Simulation summary

- Mg2PtSi (P63/mmc, #194): r2SCAN meta-GGA elastic shear modulus 69 GPa, elastic modulus 170 GPa
- HfTi3N4 (Cmmm): DFT (PBEsol) elastic shear modulus 190 GPa, elastic modulus 468 GPa
- XA-type Co2FeAl: r2SCAN meta-GGA elastic shear modulus 48 GPa, elastic modulus 130 GPa
- Mg5O2(AsO4)2 (P-1, #2), treated as non-magnetic: r²SCAN+U elastic shear modulus 44.4 GPa, elastic modulus 110 GPa
- Ag2HgSiSe2S2 (C2, #5): r2SCAN meta-GGA elastic shear modulus 14 GPa, elastic modulus 39 GPa
- Li2PdGe (F-43m, #216): DFT (PBEsol) elastic shear modulus 39 GPa, elastic modulus 100 GPa
- EuGdAlO4 (I4mm, #107): r2SCAN meta-GGA elastic shear modulus 101 GPa, elastic modulus 254 GPa
- Ac2SnTe (I41/amd, #141): r²SCAN+rVV10 elastic shear modulus 28 GPa, elastic modulus 71 GPa
- Th3C2O (Immm, #71): r2SCAN meta-GGA elastic shear modulus 84 GPa, elastic modulus 214 GPa
- Ca2PtZn (Amm2, #38): r2SCAN meta-GGA elastic shear modulus 23 GPa, elastic modulus 59 GPa
- La2GeTe4 (C2/m, #12): r²SCAN+rVV10 elastic shear modulus 14 GPa, elastic modulus 38 GPa
- BaInSn (P3m1, #156): r2SCAN meta-GGA elastic shear modulus 25 GPa, elastic modulus 61 GPa
- LaRh3B2 (P6/mmm, #191): r2SCAN meta-GGA elastic shear modulus 98 GPa, elastic modulus 253 GPa
- AgSe2 (Pnnm): r2SCAN meta-GGA elastic shear modulus 16 GPa, elastic modulus 45 GPa
- PaSc2Fe (Cmcm, #63): r2SCAN meta-GGA elastic shear modulus 42 GPa, elastic modulus 106 GPa
- orthorhombic SrHfO3 (Pnma, #62): r²SCAN+rVV10 elastic shear modulus 97 GPa, elastic modulus 245 GPa; vs expt.: shear modulus 87.9 GPa (orthorhombic perovskite, ceramic, 298 K, 91% dense, ultrasonic pulse-echo), Young's modulus 220 GPa (perovskite, polycrystal, 91% dense)